Computed values

According to SevenNet-l3i5 (machine-learned potential), rutile SnO2 (P4_2/mnm) (+1% (100) biaxial strain) has an E_strain of 1.876 meV per atom and an average in-plane stress (tensile positive) of 2.377 GPa. According to DFT (PBEsol), rhombohedral ordered In0.25Al0.75As0.5Sb0.5 (R3m) (+3% (0001) biaxial strain) has an E_strain of 17.53 meV per atom and an average in-plane stress (tensile positive) of 3.286 GPa.